Computed values

compound & space group & functional & bulk modulus B0 [GPa] & lab value \\
\hline
ZrVGe & I4/mmm & r²SCAN & 132 & - \\
TaMoN & No. 129 & r²SCAN & 323 & - \\
SrSi₇N₁₀ & No. 7 & r²SCAN+rVV10 & 166 & - \\
Ti₆Ga₂C & No. 123 & PBEsol & 143 & - \\
NbNi₁₂Sb₃ & No. 25 & r²SCAN & 197 & - \\
LuMg₂Cr₃S₈ & No. 166 & r²SCAN & 80 & - \\
Cs₃Ca₂Cl₇ & No. 139 & r²SCAN & 22 & - \\
tetragonal diiron boride & - & r²SCAN & 240 & bulk modulus 164 GPa \\
CsVOF₃ & No. 55 & r²SCAN & 34 & - \\
Ag2MgSiSe3S & Pc & r²SCAN & 53 & - \\
Li₂BiSe₃ & No. 2 & r²SCAN & 18 & - \\
ZrRhGa5 & P4/mmm & r²SCAN & 119 & - \\